Compound & Space group & Case & Method & Remark & Result \\
\hline
8-formula-unit perovskite BaZrO3 cell containing 1 Sc in place of Zr and 1 H on interstitial sites & - & 0 K clamped monodomain response, lowest-energy atomic arrangement found, zero-stress geometry in Pm, axes a_pc ≤ b_pc ≤ c_pc & r2SCAN+rVV10 with PBEsol's Born charges and ε∞ & not checked against measurements & b-axis relative permittivity between −1 and +1 MV/cm 45.2; induced polarization ΔP_b at 1 MV/cm (E ∥ b, polarity with the weaker response) 3.90 μC/cm2; energy stored per unit volume in a 1 MV/cm field along the stiffer of the ±b directions 1.93 J/cm³; change in polarization on applying 1 MV/cm along the softer of the ±b directions 3.93 μC/cm2; energy-storage density W at E = 1 MV/cm (E ∥ b, softer polarity) 1.95 J/cm³ \\
near-interface oxygen interstitial in a-SiO2/ML-MoS2 & - & 7.8 Å inward from interface 2 in amorphous SiO2, bonded to 1 O + 1 Si at q = 0 and to 2 Si at q = -2 & HISS & one site in one model; a metastable level in HSE06; the same calculation in HSE06 missed its lab check & 0/-1 transition energy above the valence-band top of single-layer MoS2 1.53 eV; -1/-2 transition energy above the valence-band top of single-layer MoS2 0.80 eV \\
clean Y2O3(111) surface of the bixbyite phase & - & ligand transfer O* + MoF6 → O-MoF5* + F*, which hands F to a top Y atom (originally bonded to 5 O), surface unit cell of 1.94 nm² & r2SCAN+rVV10 & its electronic state is in doubt & zero-point energy correction to the reaction energy, from separated reactants to product 0.03 eV \\
Mo(PF3)6(g) + 18 HCHO(g) → Mo(s) + 18 CO(g) + 6 PH3(g) + 18 HF(g) & - & - & r2SCAN+rVV10//rev-vdW-DF2 & this method missed its lab check, putting depositions too far uphill & reaction Gibbs energy at 300 °C with all gaseous species at partial pressures of 1 bar -0.58 eV \\
OH adsorbed on F-precovered Rh(111) with 9.9 F atoms per nm² & - & 1.01 nm² surface supercell & optB88-vdW//rev-vdW-DF2 & the same calculation in rev-vdW-DF2 missed its lab check on clean surfaces & formation energy referenced to gas-phase H2O and H2 0.14 eV; ΔΔE_ads vs. clean surface (positive = weaker binding) 0.19 eV \\
α-cristobalite SiO2(101) surface with 4.9 single silanol groups/nm² & - & reaction O-H* + O-Ta(NMe2)4* → (O)2Ta(NMe2)3* + HNMe2 (later ligand exchange; following O-H* + Ta(NMe2)5 → O-Ta(NMe2)4* + HNMe2; the grafted Ta is bonded to one O of the surface), 1.63 nm² surface cell & r2SCAN+rVV10 & - & reaction-induced change in the cell's outward surface dipole, with any gaseous byproduct removed, relative to the surface before the step -0.01 e Å \\
MgF2(110) facet & - & ligand transfer F* + AlCl(CH3)2 → CH3* + AlFCl(CH3), which hands CH3 to a top Mg atom (originally bonded to 5 F; already with 1 CH3 in place of as many F), surface unit cell of 1.58 nm² & ωB97M-V//r2SCAN+rVV10 & not checked against measurements; the ligand ends on another atom & energy of the separated products relative to the separated reactants 1.01 eV \\
Si(GeH3)3-GeH3 + HF2⁻ + NH4⁺ reaction (aqueous, Si-Ge cleavage, SiGe cluster model) & - & 1 M pre-complexed etchant, +3 explicit H2O, associative route, alternative to the lowest route found & PBE0-D3(BJ)/SMD//B3LYP-D4 & this method missed its lab check; ωB97M-V's barriers for Ge and SiGe are far above those from measured etch rates & ΔG‡(25 °C, largest rise from reactants or any earlier minimum) 122.3 kJ/mol \\
Ge(001)-(2×1), bare except at the reaction site & - & reaction F* + H* → HF(g) (recombinative desorption) at neighbouring atoms of two dimers in one row (Ge-F and Sn-H), surface cell area 2.56 nm² & r2SCAN+rVV10 & not checked against measurements & energy of reaction to the separated products 1.06 eV; E_rxn, adsorbed final state, no desorption 0.77 eV; energy required to desorb the gaseous product 0.29 eV \\
N at the O site near the SiO2-on-Al0.25Ga0.75N polar-face interfaces & - & a-SiO2/Al0.25Ga0.75N(000-1) N-face, interface 2, 5.5 Å into the a-SiO2, site bonded to 2 Si & HSE06 & one site in one model & net spin magnetic moment in charge state +3 0.00 Bohr magnetons; nearest-neighbor distance of the N atom, to O, charge state +3 1.191 angstrom; q_IAO(N), charge state +3 -0.11 e \\
amorphous In-Ga oxide (In:Ga = 1:5) & - & O atom (bonded to 3 Ga at 1.85 to 1.91 Å) (the higher in coupling of 2 such), defect-free, quenched sample 5 & HSE06 on r2SCAN geometries & such values missed their lab check; a learned potential made the glass & ¹⁷O quadrupole coupling constant (C_Q) 6.42 MHz \\
tetragonal SrTiO3 & - & (Na_Sr–Na_Sr) defect complex, charge -1, spin 1/2, about C1 symmetry, nucleus: Na with 8 O at 2.54 to 2.85 Å, part of the defect, 2.83 Å from the atom with the most spin & PBEsol on HSE06 geometries & this charge is never the stable one; some of the distortion may be the host's own & ²³Na nuclear quadrupole coupling constant 0.30 MHz; atomic spin population (Voronoi partitioning) 0.000 electrons \\
beta-Ga2O3 & No. 12 & Mo_Ga center, Ga site, CN = 6 (O), d_avg = 2.00 Å, M = 2 μB (q = +1), 3 μB (q = 0) & HSE06 + one-dimensional multiphonon theory & from an extrapolated curve; other routes probably dominate; such values missed their lab check badly, and real capture can be far faster & direct multiphonon electron capture cross-section at 300 K, charge state +1 7e-15 cm²; direct multiphonon electron capture cross-section at 150 K, charge state +1 1.5e-14 cm²; direct multiphonon electron capture cross-section at 450 K, charge state +1 4.3e-15 cm²; nonradiative electron capture coefficient at 300 K, direct multiphonon emission, for a center initially in charge state +1 1.6e-07 cm³/s; E_a of the electron capture cross section around 300 K, defect initially in charge state +1 -0.03 eV \\
WSSe (S-W-Se upward) sliding atop WSSe (Se-W-S upward) from AbA BcB to AbA CaC stacking & - & +2% equibiaxial strain, bottom-up stacking notation, uppercase anions & LDA & not checked against measurements & 2D elastic stiffness constant C11 of the monolayer 125.3 N/m; 2D elastic stiffness constant C12 of the monolayer 24.4 N/m \\
CH3Cl on Al-terminated NiAl(100) & - & - & optB88-vdW//rev-vdW-DF2 & the same calculation in rev-vdW-DF2 missed its lab check & adsorbate binding energy (negative = attractive) -0.52 eV; formation energy relative to CH4(g), HCl(g) and H2(g) 0.31 eV \\
wurtzite AlN & No. 186 & (Be_Al–Be_Al) defect complex, charge -1, spin 1/2, about Cs symmetry, nucleus: N with 1 Be at 1.77 Å and 2 Al at 1.88 Å, with the most spin & DD-PBE0 on HSE06 geometries & - & a_iso(¹⁴N) 20.9 MHz; nitrogen-14 anisotropic hyperfine parameter (A∥ − a)/2 35.5 MHz; quadrupolar coupling constant C_Q for nitrogen-14 5.80 MHz; atomic spin population (Voronoi partitioning) 0.774 electrons \\
(011)-twinned MnP-type NiSi with Si replaced by Cu at the twin boundary & - & solute concentration per unit boundary area: 3.01 nm⁻² & r2SCAN + Landauer transport & this method missed its lab check on pure metals' clean boundaries; the solute hardly binds there; the solute's site lies off the boundary plane; may not be converged & solute-induced increase in specific grain boundary resistance 0.58 fΩ m²; area-specific resistance 2.42 fΩ m²; 1 − T̄ (T̄ = mean electron transmission probability) 57.6 %; areal Landauer conductance 0.2387 ×10¹⁵ S/m² \\
amorphous In-Zn-O with In:Zn = 1:3 & - & O atom (bonded to 4 Zn; 2.98 Å from the defect) at an O vacancy (charge +2; the missing O was bonded to 1 In and 3 Zn; nearest metals Zn at 2.4 Å, In at 2.4 Å, Zn at 2.5 Å, Zn at 2.7 Å and Zn at 2.9 Å) & HSE06 on r2SCAN geometries & such values missed their lab check; a learned potential made the glass & ¹⁷O quadrupole coupling constant (C_Q) -1.84 MHz \\
wurtzite AlN with B on 12.5% of the cation sites and Gd on 12.5% of the cation sites & - & stress-free, one quasi-random Al36B6Gd6N48 cell, uniform polarization reversal through the layered hexagonal structure & r2SCAN+rVV10 & 4f levels left out & volume per cation at the transition state 21.31 Å3; saddle-point c/a ratio 1.281; computed E_g (at the transition state) 2.6 eV \\
HfZrO4 & No. 7 & (Y_Zr–Ta_Hf) defect complex, polar orthorhombic phase, Hf and Zr in alternate (001) planes, charge -1, spin 1/2, about C1 symmetry, nucleus: Y with 7 O at 2.19 to 2.37 Å, part of the defect, 3.71 Å from the atom with the most spin & r2SCAN on HSE06 geometries & - & atomic spin population (Voronoi partitioning) 0.001 electrons \\
titanium substituted for molybdenum at the (103)[010] symmetrical tilt grain boundary in C11b-structured MoSi2 & - & Γ = 1/0.99 atoms/nm² & PBEsol & not checked against measurements & lowest segregation energy, referenced to a substitutional site in bulk MoSi2 (negative values favour segregation) -0.45 eV \\
elementary step Ti(HI)(NH)I3* → Ti(NH)I3* + HI* on TiN(100) with mixed N/Ti termination & - & - & harmonic transition-state theory on r2SCAN+rVV10//rev-vdW-DF2 & the same calculation in rev-vdW-DF2 missed its lab check on barriers & log10 k_f(200 °C) in s⁻¹ 12.3; log10 k_f(300 °C) in s⁻¹ 12.4; log10 k_f(400 °C) in s⁻¹ 12.5 \\
amorphous In-Ga-Zn-O (In:Ga:Zn = 3:2:1) & - & H atom (neighbours Ga at 1.76 Å (which has 4 O), In at 1.84 Å (5 O); nearest O at 2.30 and 2.33 Å) at an O vacancy with one H 3.4 Å away (charge 0; as H on metal; the missing O was bonded to 2 In and 2 Ga; the metals nearest to the vacant site are Ga at 1.9 Å, In at 2.0 Å, Zn at 2.2 Å, Ga at 2.9 Å and Zn at 3.7 Å) & LAK on r2SCAN geometries & a learned potential made the glass; this form is never the stable one in HSE06 & N_s↑ − N_s↓ in the atom's PAW sphere 0.006 electrons \\
zero-bias MIM junction of FE Hf0.5Zr0.5O2(001) (Pca2_1) with Mo(110) on both sides & - & 8 cation planes thick, ordered alloy, bcc Mo strained to fit the film, abrupt single-domain model, polarization counted from cubic fluorite, with 1 O removed for each outermost cation at its top interface, at the top electrode & RPBE on r2SCAN+rVV10 geometries & the same calculation in r2SCAN+rVV10 missed its lab check; includes any change in the interface's bonding & electron barrier with polarization pointing away from the electrode minus that with it pointing toward the electrode 0.77 eV \\